Simulation summary

Within PBEsol, KNa3O2 (space group P-4m2) is found to have an effective mass of electrons of 0.34 m₀.

Within r2SCAN+rVV10, InB3N4 (space group Cm) is found to have an effective mass of electrons of 0.39 m₀.

Ca2OsO6 (space group P-3) was studied in r2SCAN+D3(BJ), where its effective mass of electrons equals 1.16 m₀.

Within WC, half-Heusler TiRhBi is found to have an effective mass of electrons of 0.68 m₀.

Within AK13, Sr2TeI2 (space group R-3m) is found to have an effective mass of electrons of 0.91 m₀.

Within AM05, Mg2SeTe (space group R-3m) is found to have an effective mass of electrons of 0.24 m₀.

Within HISS, Cd2Hg2SSe3 (space group Pm) is found to have an effective mass of electrons of 0.09 m₀.

Within r²SCAN, GaB4AsP3Sb (space group P1) (remark: doubtful) is found to have an effective mass of electrons of 0.31 m₀.

Within r²SCAN, ScAlB2N4 (space group Pm) is found to have an effective mass of electrons of 1.90 m₀.

Cd2HfSnO6 (space group R3) was studied in LDA, where its effective mass of electrons equals 0.27 m₀.

SrGaP (space group P3m1) was studied in BEEF-vdW, where its effective mass of electrons equals 0.42 m₀.

Within LDA, Sr4SeSBr4 (space group C2/m) (remark: doubtful) is found to have an effective mass of electrons of 0.70 m₀.

Within HSE06, CaPtBr6 (space group R-3) is found to have an effective mass of electrons of 2.14 m₀.

PbZn3Se4 (space group P-43m) was studied in TM (remark: doubtful: the gap is so narrow that the bands may be inverted), where its effective mass of electrons equals 0.24 m₀.

In2S2Se (space group Imm2) was studied in BEEF-vdW (remark: doubtful: the gap is so narrow that the bands may be inverted), where its effective mass of electrons equals 0.17 m₀.

Within PBEsol, Ag2HfWO6 (space group R-3) is found to have an effective mass of electrons of 0.49 m₀.

MgBeZn2Te4 (space group R3m) was studied in r²SCAN, where its effective mass of electrons equals 0.15 m₀.

NaCuSe (space group P6_3/mmc) was studied in OFR2 (remark: doubtful: the gap is so narrow that the bands may be inverted), where its effective mass of electrons equals 0.06 m₀.

In2GeS (space group I-42d) was studied in r²SCAN, where its effective mass of electrons equals 0.03 m₀.

Na2LaBiTe4 (space group P2/m) was studied in MS2, where its effective mass of electrons equals 0.24 m₀.

SrN3F (space group P2_1/m) was studied in PBEsol, where its effective mass of electrons equals 1.33 m₀.

InSeS (space group P2_1/c) was studied in r²SCAN, where its effective mass of electrons equals 0.47 m₀.

Mg5S4Te (space group I-4) was studied in LDA, where its effective mass of electrons equals 0.21 m₀.

Mg2Cd2ZnSe5 (space group Imm2) was studied in r²SCAN, where its effective mass of electrons equals 0.16 m₀.

ZrHf2O6 (space group Cm) was studied in OFR2, where its effective mass of electrons equals 2.22 m₀.

Within r²SCAN, Sr4MgCdP2As2 (space group Pm) is found to have an effective mass of electrons of 0.30 m₀.

Sr2H2O2ClBr (space group P3m1) was studied in OFR2, where its effective mass of electrons equals 0.39 m₀.

Ca2Bi2O7 (space group C2/m) was studied in r2SCAN+D3(BJ), where its effective mass of electrons equals 0.44 m₀.

CdLu2SiO6 (space group R-3) was studied in EV93, where its effective mass of electrons equals 0.41 m₀.

Zr3Se2SH3Cl3 (space group Cm) was studied in HSE06+D3(BJ) (remark: doubtful), where its effective mass of electrons equals 0.77 m₀.

Within optB88-vdW, Li3InAl2Te6 (space group I-4) (remark: doubtful) is found to have an effective mass of electrons of 0.26 m₀.

Within r2SCAN+D3(BJ), Li2HfBr6 (space group P-31m) is found to have an effective mass of electrons of 2.40 m₀.